First-principles data

| formula | space group | functional | result |
|---|---|---|---|
| GaCu3Ti4 | R-3m, #166 | r2SCAN | net spin moment 0.37 μ_B/atom |
| CoLaAsN | P4/nmm, #129 | r2SCAN | volume scaling exponent of the magnetic moment 2.79; bulk modulus under hydrostatic loading 142 GPa |
| C28H34CuN4O6 | P-1, #2 | r²SCAN+rVV10 | elastic stiffness C45 0.5 GPa; elastic stiffness C46 0.2 GPa; elastic stiffness C56 2.2 GPa |
| PtNa2C2 | P-3m1, #164 | HSE06 | computed smallest direct gap 1.00 eV; computed band gap including spin-orbit coupling 0.61 eV; computed lowest direct bandgap including spin-orbit interaction 0.76 eV |
| Cs2MnBr4 (cesium tetrabromomanganate) | Pnma, #62 | HSE06 | largest sphere-integrated Mn moment magnitude 4.39 μB |
| AuRhSr2N | P4/mmm, #123 | r2SCAN | first-neighbor distance r(Rh–N) 1.89 angstrom; first-neighbor distance r(Sr–N) 2.69 angstrom; first-neighbor distance r(Sr–Au) 3.29 angstrom |
| As2Se3 (diarsenic triselenide) | R-3m, #166 | r²SCAN+rVV10 | electron effective mass mn* (density of states) 0.22 mₑ; conduction band effective density of states Nc at 300 K 2.6e+18 per cm³; splitting between the lowest and second-lowest conduction bands 0.29 eV; mh* 0.36 mₑ; effective hole mass for density of states calculations 1.7 mₑ; effective density of states in the valence band at 300 K 5.5e+19 per cm³ |
| Zn5CuPd2 | I4/mmm, #139 | r2SCAN | first-neighbor distance r(Cu–Zn) 2.59 angstrom; dNN(Zn–Zn) 2.59 angstrom; first-neighbor distance r(Pd–Zn) 2.62 angstrom |
| YHf2Cu4Si4 | Immm | r2SCAN | DOS at the Fermi level 0.38 per eV per atom |
| TaC2H6SeCl5 | Cmc21 | r²SCAN+rVV10 | valence-band separation Ev1 − Ev2 0.00 eV |
| SnZn12Au6 | R-3m, #166 | r2SCAN | hyperbolic spectral bandwidth Δ(ħω) 0.00 eV; mean interband ε″ (800–2500 nm) 73 |
| Ti3PdN | Pm-3m | r2SCAN | λ at the reflectance dip 460 nm; reflectivity at the dip 44 % |
| ZrSc2Sb3 | I4/mmm, #139 | r²SCAN+rVV10 | real part of the dielectric constant at a wavelength of 633 nm 9.3; Im(ε) at 633 nm 14 |
| AuCu4Sc5 | P4/mmm, #123 | r2SCAN | average partial charge on scandium by Bader partitioning 1.52 e; average partial charge on copper by Bader partitioning -1.48 e; average partial charge on gold by Bader partitioning -1.68 e |
| PaMg3Li2Se6 | C2/m, #12 | r2SCAN | effective mass of electrons 5.60 mₑ |
| NbLiRb2Te4 | Fddd, #70 | r²SCAN+rVV10 | Te 5p PDOS per atom integrated over occupied states 4.7; centre of gravity of the occupied Te 5p states with respect to the top of the valence band -1.81 eV |
| Zn2Hf2Mg | P4/mbm, #127 | r2SCAN | real part of the dielectric constant at a wavelength of 633 nm -3.9; Im(ε) at 633 nm 24 |
| Ba7PdB6O18 | R-3, #148 | r2SCAN | average partial charge on barium by Bader partitioning 1.63 e; average partial charge on palladium by Bader partitioning 1.49 e; average partial charge on boron by Bader partitioning 2.39 e; average partial charge on oxygen by Bader partitioning -1.51 e |
| Ca3Ag8Au | R3m | r2SCAN | average volume per atom 20.9 Å³ per atom |
| In2S3 (diindium trisulfide) | R-3, #148 | r²SCAN shifted to the HSE06 gap | computed blueshift of the absorption onset from the bandgap 0.50 eV; threshold energy for direct absorption of 10 per micrometer 2.90 eV; α_direct at λ = 589 nm 2.5 per μm; ideal solar cell efficiency for a 0.5 μm thick absorber with direct absorption only 19.1 % |
| CoHfGe2 | P4/nmm, #129 | r2SCAN | zz component of the Hf electric-field-gradient tensor in its principal axis system -9.71 ×10²¹ V/m²; asymmetry parameter η of the Hf EFG tensor 0.16; magnitude of CQ(Hf) 791 MHz; max. NQR freq. (Hf) 169 MHz; zz component of the Co electric-field-gradient tensor in its principal axis system -1.85 ×10²¹ V/m²; asymmetry parameter η of the Co EFG tensor 0.88 |
| Pt3CoTe8 | C2/m, #12 | r²SCAN+rVV10 | bare Drude plasma energy 3.44 eV; unscreened plasma energy (minimum over polarisation directions) 2.93 eV; first (lowest) plasmon energy 19.02 eV; percentage of solar radiation absorbed by an opaque slab 42 %; visible light transmission (VLT) through a 10 nm film 18 %; hyperbolic spectral bandwidth Δ(ħω) 0.00 eV |
| RhNiLa2 | P21/m, #11 | r2SCAN | enthalpy of formation -0.53 eV per atom |
| Al2Zn3Au8 | Cmmm, #65 | r2SCAN | Au 5d projected DOS at the Fermi level (states/eV per Au atom) 0.084; Zn 3d projected DOS at the Fermi level (states/eV per Zn atom) 0.007; Al 3p projected DOS at the Fermi level (states/eV per Al atom) 0.49 |
| NbInSrO5 | C2/c, #15 | r2SCAN | enthalpy of formation -2.66 eV per atom |
| CdSbI | P21/m, #11 | HSE06 | computed smallest direct gap 0.97 eV; computed band gap including spin-orbit coupling 0.89 eV; computed lowest direct bandgap including spin-orbit interaction 0.89 eV |
| Sn2AuZr | P4/nmm, #129 | r2SCAN | N(EF) including spin-orbit coupling 0.47 per eV per atom |
| Lu3CuO6 | P-1 | r2SCAN | Bader volume averaged over Lu sites 11.6 Å³; Bader volume averaged over Cu sites 10.2 Å³; Bader volume averaged over O sites 12.8 Å³ |
| Rb2LiNp3O12 | R-3m | r2SCAN | average partial charge on rubidium by Bader partitioning 0.93 e; average partial charge on lithium by Bader partitioning 0.92 e; average partial charge on neptunium by Bader partitioning 2.97 e; average partial charge on oxygen by Bader partitioning -0.97 e |
| Li2CuBr2Cl | Cmc21 | HSE06 | computed energy gap 4.09 eV |
| SnZnCo | Pnma, #62 | r2SCAN | Sn 5p PDOS per atom integrated over occupied states 3.2; centroid of the occupied Sn 5p PDOS (EF = 0) -3.44 eV |
| Al2SrAs2 | P63/mmc, #194 | r2SCAN | enthalpy of formation -0.82 eV per atom |